TlInS (space group C2/m) by r2SCAN meta-GGA => avg. NN distance at the S site (6 neighbors) 2.933 Å
TiFe4Ir (space group F-43m, no. 216), -2.4% [001] uniaxial strain by rVV10 => near-Fermi-level density of states (DOS, window half-width ≈ 0.2 eV) 1.207 states/eV per atom, spin polarization near the Fermi level -20.25 %, maximum site-projected spin moment 1.817 Bohr magnetons, E_MCA (positive: easy axis, negative: easy plane) -0.001 meV per atom, E_MCA/V (easy axis positive) -0.015 MJ/m³, element-resolved orbital moment for the most magnetic element 0.088 Bohr magnetons
C6H9N3S2 (space group P21) by HSE12 => calculated Eg^dir 3.224 eV, hole effective mass mh* harmonically averaged over directions 2.750 m_e
HfTiRhAg3 (space group P4mm) by SevenNet-l3i5 (machine-learned potential) => K0 123 GPa
HfTaSiGe (space group P21/m, no. 11) by optB88-vdW => near-Fermi-level density of states (DOS, window half-width ≈ 0.2 eV) 0.447 states/eV per atom
Zr2Nb3CrN6 (space group P3m1) by r2SCAN meta-GGA => cell volume per atom 11 Å³ per atom
Sc2BiSbSe6 (space group Cm, no. 8), +3% shear deformation between [001] and [010] by r²SCAN+D3(BJ) => me* 0.61 m_e
Ag2HgGeSe2Te2 (space group P1, no. 1) by PET-OMAD-S (machine-learned potential) => Hill shear modulus 9.32 GPa, Young's modulus (Voigt–Reuss–Hill average) 24.77 GPa, maximum phonon frequency at Γ (simulation cell) 270.6 1/cm, ΔE vs. Fmm2 order 36.92 meV per atom, Voigt-Reuss-Hill Poisson ratio ν_VRH 0.328, isotropic aggregate VP 2.333 km s⁻¹
AlBNP (space group P3m1, no. 156) by DFT-LDA => calculated electronic band gap 0.0 eV
Pt2NiAgCu8 (space group P2/m) by optB88-vdW => near-Fermi-level density of states (DOS, window half-width ≈ 0.4 eV) 0.540 states/eV per atom
WNi2Si3 (space group Pmc21, no. 26), (100) biaxial strain, ε = -1.5% by r2SCAN meta-GGA => cell volume per atom 13 Å³ per atom
CoCuP (space group F-43m, no. 216) by WC => calculated electronic band gap 0.0 eV
RhFeNi2O6 (space group R3), R3 order with 50% unlike pairs by r2SCAN meta-GGA => net magnetic moment μ 0.7 μ_B/atom
MgSn5Se6 (space group C2/m, no. 12) by optPBE-vdW => calculated electronic band gap 0.2 eV
Co7Pd (space group P-6m2, no. 187) by DFT (PBEsol) => cell volume per atom 11 Å³ per atom
C12H16Cl2CuN4O8 (space group P-1) by rVV10 (remark: doubtful: two programs disagree under rVV10) => maximum site-projected spin moment 0.581 Bohr magnetons